non-crystalline HfO2 with 6.7 surface OH groups per square nanometer, reaction C4H7O2* + H2O → nPrCOOH + OH* at a full inhibitor layer of butanoic acid (bound by nPrCOOH + OH* → C4H7O2* + H2O; 5.0 per nm²), 1.19 nm² cell by rev-vdW-DF2//r2SCAN+rVV10 (remark: r2SCAN+rVV10 missed its lab check on layers' densities and losses; one patch of a glass that a learned potential made) => reaction energy between isolated reactants and isolated products 1.09 eV
Cu(100) carrying one Cl per two surface atoms in fourfold hollows, c(2×2) ordered, reaction MoO2Cl2 → MoOCl2* + O*, 1.01 nm² cell by optB88-vdW//r2SCAN+rVV10 (remark: not checked against measurements) => final-state energy with products adsorbed, relative to reactants at infinite separation 1.56 eV
bare TiN(100) surface, reaction [C6H6N]* + ZrCl4 → Cl* + [C6H6N]ZrCl3 at a full inhibitor layer of aniline (bound by aniline → C6H6N* + ½ H2; 4.5 per nm²), 1.78 nm² cell by rev-vdW-DF2//r2SCAN+rVV10 (remark: not checked against measurements; in the adsorbed product the ligand only bridges to the surface) => final-state energy with products adsorbed, relative to reactants at infinite separation 0.79 eV
non-crystalline SiO2 with 4.1 surface OH groups per square nanometer, reaction O-[C3H9Si]* + Mn(iPr-amd)2 → O-Mn(iPr-amd)* + [C3H9Si]iPr-amd (Mn(iPr-amd)2 = bis(N,N'-diisopropylacetamidinato)manganese) at a full inhibitor layer of (dimethylamino)trimethylsilane (bound by SiMe3(NMe2) + H* → SiC3H9* + C2H7N; 2.8 per nm²), less one molecule per cell,, 1.45 nm² cell by optB88-vdW//r2SCAN+rVV10 (remark: not checked against measurements; one patch of a glass that a learned potential made; the slab has a lower form) => final-state energy with products adsorbed, relative to reactants at infinite separation 0.03 eV, reaction energy between isolated reactants and isolated products 0.61 eV